Simulation summary

Nd2MgSe4 (Fd-3m), (210) surface by r2SCAN+rVV10 -> E_surf 0.72 J m-2
SrFeSbO5 (Pbam, #55) by r2SCAN meta-GGA -> shear modulus μ 59 GPa, Young's modulus 153 GPa
indium(I) tetrafluoroborate (Pnma, #62), (210) slab by r2SCAN meta-GGA -> E_surf 0.10 J m-2
michenerite (BiPdTe) by r2SCAN+rVV10 -> V/N 25.0 Å^3/atom
kesterite copper magnesium tin selenide by HSE06 hybrid DFT -> calculated minimum direct band gap 1.00 eV
Mg2IrGe2 (C2/m), (001) surface by r2SCAN meta-GGA -> vacuum work function 4.23 eV
Zr5NbC5 (C2/m, #12) by DFT (PBEsol) -> ΔEf -0.82 eV/atom
rock-salt zirconium monocarbide, spin-unpolarized by r2SCAN meta-GGA -> ΔEf -1.00 eV/atom [observed: ZrC (Fm-3m): formation enthalpy = -47.7 kcal/mol, or -1.03 eV/atom (298 K)]
SrAlSiN3 (P21) by r2SCAN+rVV10 (remark: no self-trapped carrier was found) -> STH binding energy 0.00 eV
MoAs2O7 (P21/c) by r2SCAN+D4 -> bulk modulus 28 GPa
ZnGa2SiP4 (I-42m) by r2SCAN meta-GGA -> ρ 3.78 g/cm3, decomposition energy (negative if stable) 1 meV/atom, cohesive energy Ec 3.63 eV/atom
SrCa2CdO4 (Cmmm, #65) by r2SCAN meta-GGA -> ΔEf -2.65 eV/atom
Fe4Ga (I4/m, #87) by r2SCAN meta-GGA -> V/N 12.2 Å^3/atom
Cu2GeTe2S (Imm2, #44), (010) slab by r2SCAN meta-GGA -> vacuum work function 4.92 eV
Sr3CuAg2 (Pnma, #62) by r2SCAN+rVV10 -> bulk modulus 31 GPa
PbCeN (P4/nmm, #129) by r2SCAN meta-GGA -> shear modulus μ 27 GPa, Young's modulus 71 GPa
NbRhSi (Pnma, #62) by RPBE (remark: −1.91 eV on another face) -> energy of oxygen adsorption with the revised Perdew–Burke–Ernzerhof (RPBE) functional -1.254 eV
Y3AlSe6 (Cmc21) by r2SCAN+rVV10 -> shear modulus μ 28 GPa, Young's modulus 74 GPa
tripotassium vanadate (I-42m, #121) by HSE06 hybrid DFT -> calculated band-gap energy 5.13 eV
rock-salt lead(II) selenide by HSE06 hybrid DFT -> total magnetic moment per atom 0.00 μB per atom
SrPd2Tl2 (Pnma, #62) by r2SCAN meta-GGA -> ρ 9.61 g/cm3, decomposition energy (negative if stable) 27 meV/atom, cohesive energy Ec 3.29 eV/atom, density of states at the Fermi level 0.48 per eV per atom
cadmium pyroborate (P-1, #2) by HSE06 hybrid DFT -> calculated band-gap energy 4.36 eV
Fe14GaAl (Cmmm, #65), (001) slab by RPBE -> energy of oxygen adsorption with the revised Perdew–Burke–Ernzerhof (RPBE) functional -0.714 eV
Cu16Fe8IrSi7Se32 (C2, #5) by r2SCAN meta-GGA -> ρ 5.40 g/cm3, decomposition energy (negative if stable) 66 meV/atom, cohesive energy Ec 3.78 eV/atom, density of states at the Fermi level 0.00 per eV per atom
Sc3NiSi2 (Pnma, #62) by r2SCAN meta-GGA -> ΔEf -0.80 eV/atom
Hf3ZrO8 (I-42m, #121) by HSE06 hybrid DFT -> calculated minimum direct band gap 6.19 eV
Co2ZnGe2 (P-3m1) by r2SCAN meta-GGA -> V/N 13.2 Å^3/atom
MgZn2As2 (P-3m1) by HSE06 hybrid DFT -> calculated minimum direct band gap 1.62 eV
ZnGa2GeN4 (Pmn2_1, #31) by the study of doping limits (r2SCAN, against HSE06's band edges) -> p-type pinning energy relative to the VBM 1.79 eV, n-type doping limit (E_CBM − EF) 0.46 eV, larger of the n-type and p-type doping limits 1.79 eV
Pt13B2 (P-1, #2) by r2SCAN meta-GGA -> total magnetic moment per atom 0.00 μB per atom
YAlC (Cmcm, #63) by r2SCAN+D4 -> ΔEf -0.52 eV/atom
Fe2Al (P-3m1, #164), (10-11) slab by r2SCAN meta-GGA -> vacuum work function 4.05 eV